| crystal | space group | functional | size of the Bi NMR quadrupolar coupling CQ [MHz] | highest-frequency Bi NQR line [MHz] |
|---|---|---|---|---|
| Bi2Sr2O5 | P2_1/c, No. 14 | r²SCAN | 654 | 106 |